free-standing (111) slab of polar orthorhombic (Pca21) ZrO2 with 6 cation layers, polar axis c, with 1 × (OH⁻ added on the positive face and H⁺ added on the negative face), doped with 1 La for Zr and 1 interstitial H per 46 Å² cell, dopants in the outermost cation layer at the polarization's negative face by r2SCAN on r2SCAN+rVV10 geometries (remark: not checked against measurements) -> dissolution energy of hexagonal La2O3 together with H2O (displaced host cations form monoclinic ZrO2) -1.687 eV per La
free-standing (100) slab of polar orthorhombic (Pca21) Hf0.5Zr0.5O2 with 6 cation layers, polar axis c, Hf and Zr in alternate planes, 1×2 cell, bare, doped with 1 La for Hf and 1 F for O per 51 Å² cell, dopants in the second cation layer at the face with the lower vacuum level before doping by r2SCAN on r2SCAN+rVV10 geometries (remark: not checked against measurements) -> E_sol(La), hexagonal La2O3 and HF consumed, monoclinic HfO2 and H2O released -0.662 eV per La, vacuum-level step of the doped film minus that of the undoped film (each as the originally higher-level face minus the other) -0.60 eV
free-standing HfO2 slab (parent phase: monoclinic P21/c, orientation: (-111), cation layers: 6), with 2 H2O taken up on each face, doped with 1 La for Hf and 1 interstitial H per 44 Å² cell, dopants in the middle layers by one-shot HSE06 on r2SCAN+rVV10 orbitals and geometries (remark: not checked against measurements) -> dissolution energy of hexagonal La2O3 together with H2O (displaced host cations form monoclinic HfO2) 1.165 eV per La